Computed values

crystal & system & method & remark & result \\
\hline
near-interfacial V_O defect with one S atom added, a-SiO$_2$ on a-InGaZnO$_4$, model #2 & distance from interface 1 into the amorphous SiO$_2$: 0.4 Å & HISS & one site in one model; the defect moves or rebonds away from this site; includes a wider rearrangement of the stack; the same calculation in HSE06 missed its lab check & transition level above valence band of amorphous InGaZnO4 (+3/+2) 1.47 eV \\
substitutional carbon (C_O) with additional hydrogen near the a-Al$_2$O$_3$/a-InGaZnO$_4$ heterointerface & distance from interface 2 into the amorphous InGaZnO$_4$: 6.3 Å & HSE06 & one site in one model; one charge is only metastable; the glass itself may hold the carrier; the passivant doesn't stay bonded at the defect; the defect moves or rebonds away from this site; includes a wider rearrangement of the stack; an unsure charge correction; its depth differs with its charge; this method missed its lab check & transition level above valence band of amorphous InGaZnO4 (+7/+1) 3.42 eV \\